Computed values

LaScAg2Sn2 in P3m1 by HSE06 -> calculated band gap 0.00 eV
Rb3SmP2S8 in P21 by HSE06 (remark: 4f levels left out) -> calculated band gap 3.13 eV
RbNaFeCl4 in P21 by r2SCAN+U+rVV10 shifted to the HSE06 gap -> refractive index at 589 nm (at 12° from c) 1.67, refractive index at 589 nm (along b) 1.68, refractive index at 589 nm (at 30° from a) 1.68
HgSb2I6 in P-31m, recoil-free γ-ray resonance absorption by antimony-121 by r2SCAN+rVV10 -> isomer shift against InSb (Sb) -8.36 mm/s, quadrupole coupling (Sb) -0.26 mm/s, field gradient Vzz (Sb) 0.59 ×10²¹ V/m², field gradient's asymmetry (Sb) 0.04